| compound | space group | theory | enthalpy of formation [eV/atom] |
|---|---|---|---|
| trigonal In₃AlGa₂Sb₆ | P31m | PBE+D4 | -0.03 |
| orthorhombic Rb₄NiBi₂ | C222₁ | PBE | -0.15 |